Computed values

HLE17 run on cubic double perovskite strontium aluminum niobate finished: calculated smallest direct gap = 3.193 eV
PBEsol run on orthorhombic Hf1 Pt5 (Cmmm, #65) finished: lowest optical phonon at the zone centre (negative if imaginary) = 95.91 cm⁻¹